crystal  system  method  remark  result
interstitial F at the Σ9 (221)[1$\bar{1}$0] symmetric tilt grain boundary in CsCl-type RuAl  solute in its most stable interstitial site, area per solute 0.80 nm²  DFT-r2SCAN  not checked against measurements  energy change on segregation from an interstitial site in bulk RuAl (negative if energetically favourable) -2.68 eV
interfacial carbon interstitial in coincidence-matched RuAl(110)/Ti(0001)  1.26 nm² of interface per solute atom, supercell with 10:18 surface cells, rotation angle 5.3°, in-plane strains in Ti of -2.2% and -4.2%  RPBE  not checked against measurements; an idealized interface, with no sites tried inside the Ti  energy of the solute at its most stable segregation site minus that at an interstitial site in bulk RuAl -1.51 eV
F in an interstitial site at the commensurate RuAl(110)/TaN(0001) interface, TaN in the WC-type structure with Ta termination  energetically preferred interstitial site, solute coverage of one atom per 1.51 nm², surface unit cells matched 6:10, relative rotation 24.7°, 1.6% and -0.5% strain on TaN  DFT-r2SCAN  not checked against measurements; an idealized interface, with no sites tried inside the TaN  energy change on segregation from an interstitial site in bulk RuAl (negative if energetically favourable) -2.09 eV
RuAl(110)/TiN(111) CSL heterointerface (N-terminated TiN) with interstitial O  A = 1.64 nm² per solute, coincidence lattice of 13:21 surface meshes, azimuthal rotation 11.3°, TiN strained by 1.7% and -1.2%  DFT-r2SCAN  not checked against measurements; an idealized interface, with no sites tried inside the TiN  energy of the solute at its most stable segregation site minus that at an interstitial site in bulk RuAl -0.61 eV
interstitial B at the metastable form of the coincidence interface of RuAl(110) with O-terminated α-quartz SiO2(0001)  A = 1.26 nm² per solute, coincidence lattice of 10:6 surface meshes, azimuthal rotation 0°, SiO$_2$ strained by 1.1% and -1%  DFT-PBEsol  not checked against measurements; an idealized interface, with no sites tried inside the SiO2; the partner has distorted; the clean interface may be only metastable; the interface was relaxed in a higher electronic state  energy of the solute at its most stable segregation site minus that at an interstitial site in bulk RuAl -1.63 eV
C in an interstitial site at the commensurate RuAl(110)/3C-SiC(111) interface with Si termination on the SiC side  A = 1.64 nm² per solute, coincidence lattice of 13:20 surface meshes, azimuthal rotation 16.1°, SiC strained by 0.8% and -1.3%  RPBE  not checked against measurements; an idealized interface, with no sites tried inside the SiC  energy of the solute at its most stable segregation site minus that at an interstitial site in bulk RuAl -0.10 eV